{"compound": "bare TiO₂ anatase (101) surface", "system": "Ti atom (bonded to 4 Cl, and to 2 O of the surface) of intact adsorbed TiCl4, at a coverage of 0.86/nm²", "method": "r2SCAN on r2SCAN+rVV10 geometries", "ground-state q_Bader(Ti) [e]": 2.15, "Bader atomic charge q(Ti) in the core-hole final state, hole charge counted [e]": 1.89, "screening electrons gained by the adsorbate with the core hole (Bader count, which overstates charge transfer)": 0.58}
{"compound": "Mo3Si", "space_group": "Pm-3n", "system": "Ti migration by the interstitial mechanism", "method": "DFT-r2SCAN", "q_Bader(Ti) at the transition state [e]": 0.79, "magnetic moment of Ti at the transition state [μB]": 0, "relaxation volume ΔV_rel at the transition state [Å³]": 23.4, "minimum Ti-Mo distance at the transition state [angstrom]": 2.17, "minimum Ti-Si distance at the transition state [angstrom]": 2.27}